DFT results

Ba2CaH6 (#225); DD-RSH-CAM with spin-orbit coupling; calculated band gap: 4.12 eV
RbBe2(BO3)F2 (#155); DD-RSH-CAM with spin-orbit coupling; calculated difference between the lowest direct and fundamental band gaps (E_dir − E_g) in DD-RSH-CAM: 0.00 eV
Li2Ni31O32 (#166); r2SCAN+U; highest magnetic moment on any atom: 1.66 μB; saturation magnetization: 0.04 T; magnetic energy difference ΔE = E_other − E_FM (lowest-energy other order): -105 meV per magnetic atom
Hg2SnSe4 (#82), (001)-oriented surface; r2SCAN+rVV10; surface energy: 0.36 J/m2
Sc2O2Se (#62); r²SCAN; compression modulus: 109 GPa
SrAlGeH (#156); r²SCAN; average volume per atom: 19.4 A^3/atom
CoSe2 (#164); r²SCAN; compression modulus: 56 GPa
Mg4Ta2O9 (#1); r²SCAN; magnetic moment per atom: 0.00 μ_B/atom
Co3NiSi4 (#4); r²SCAN; formation energy per atom: -0.47 eV atom⁻¹
Na2Li4Ti3Cl18 (#148); r2SCAN+rVV10; density ρ: 2.38 g/cm3; E_coh: 3.74 eV atom⁻¹
TiSi39C40 (#6), (010)-oriented surface; r²SCAN; surface energy: 2.81 J/m2
Ba4Ga2TiTeO12 (#12); r²SCAN; average volume per atom: 13.0 A^3/atom
Li2Mg3W5N10 (#63), (001)-oriented surface; the study of adsorption in HSE06+D4 (starting from r2SCAN's structures); HSE06+D4 adsorption energy of chlorine: -2.99 eV
Nb4Ni14PbSb2 (#139); r²SCAN; density ρ: 9.00 g/cm3; energy relative to competing phases: 60 meV/atom; E_coh: 4.91 eV atom⁻¹; N(E_F): 0.51 per eV per atom
HfIBr2 (#59); r2SCAN+rVV10; density ρ: 5.81 g/cm3; E_coh: 4.09 eV atom⁻¹
HfAuAl (#216), (100)-oriented surface; r²SCAN; surface energy: 2.05 J/m2
W2Ni9Pt (I4/mmm); r²SCAN; average volume per atom: 11.6 A^3/atom
NaSrGaO3 (#33); r²SCAN; average volume per atom: 15.0 A^3/atom
CaCuAl (#74); r²SCAN; compression modulus: 67 GPa
CoNi4Be5 (R-3m), slab: large; RPBE (remark: +0.18 eV on another face); hydrogen adsorption energy minus nitrogen adsorption energy calculated with the RPBE functional: 0.54 eV
HfTi2Sn3B2O9N2 (P3); r²SCAN; calculated band gap: 1.75 eV
MgBe2F6 (#5); r²SCAN; formation energy per atom: -3.55 eV atom⁻¹
SrIr2As2 (P3221); r2SCANh; calculated band gap: 0.60 eV
MnFe3Si4 (R3); r²SCAN; calculated band gap: 0.00 eV